We ran r2SCAN meta-GGA on Tl2CuInF6 in Fm-3m and found that its distance to the next valence band is 0.00 eV.

We ran r2SCAN+rVV10 on Pm₂Cl₃ in C2/m and found that its distance to the next valence band is 0.29 eV.

We ran r2SCAN+rVV10 on CaAuScTe₃ in P2₁/m and found that its distance to the next valence band is 0.37 eV.

When C14H15BrO in P21 is calculated with r2SCAN+rVV10, the distance to the next valence band is 0.08 eV.

When half-Heusler TbNiSb in F-43m is calculated with r2SCAN meta-GGA, the distance to the next valence band is 0.00 eV.

When CsIn₃ in I-4m2 is calculated with r2SCAN meta-GGA, the distance to the next valence band is 0.40 eV.

When C₁₀H₁₄Cl₆N₄Sn in P-1 is calculated with r2SCAN+rVV10, the distance to the next valence band is 0.01 eV.

When Rb₃TaPo₂S₂ in Fmm2 is calculated with r2SCAN+rVV10, the distance to the next valence band is 0.35 eV.

We ran r2SCAN+rVV10 on Rb4PdAs2S8 in P-1 and found that its distance to the next valence band is 0.00 eV.

When Rb₂BeO₂ in C2/m is calculated with r2SCAN meta-GGA, the distance to the next valence band is 0.06 eV.

When Li₄Sm₃HoSe₈ in R-3m is calculated with r2SCAN meta-GGA, the distance to the next valence band is 0.08 eV.

We ran r2SCAN+rVV10 on Rb2BaO2 in P-3m1 and found that its distance to the next valence band is 0.07 eV.